Computed values

CsO2PS [No. 14] by r2SCAN shifted to the HSE06 gap => static refractive index n(0) 1.69, high-frequency dielectric constant 2.84, n(589 nm) 1.71, long-wavelength birefringence 0.031, birefringence value (Δn) at λ = 589 nm 0.033, V-number 39
AgKPaTe3 [No. 63] by r2SCAN+rVV10 shifted to the HSE06 gap => static refractive index n(0) 2.57, high-frequency dielectric constant 6.62, n(589 nm) 2.83, long-wavelength birefringence 0.189, birefringence value (Δn) at λ = 589 nm 0.299, optical absorption edge at 1 μm⁻¹ (direct transitions only) 2.13 eV